Computed values

At the transition-state theory on optB88-vdW//r2SCAN+rVV10 level, the reaction HfCl4 → HfCl3* + Cl* at a full inhibitor layer of acetylacetone (enol) (bound by Hacac → C5H7O2* + ½ H2; 2.7 per nm²) on pristine Co(0001) (surface cell area 1.47 nm², p = 10 Pa) (remark: not checked against measurements; from a constrained structure, not a true saddle; the inhibitors move aside, over an unknown barrier; the product can fall back, so it assumes a further step that takes 1 s; the top may be a constrained point on the way into the layer; with estimated vibrations) shows a log10 of the site-normalized net reaction rate in s⁻¹ at 150 °C, with competing channels neglected of -1.4, a log10 of the site-normalized net reaction rate in s⁻¹ at 250 °C, with competing channels neglected of -3.5 and a log10 of the site-normalized net reaction rate in s⁻¹ at 350 °C, with competing channels neglected of -4.9.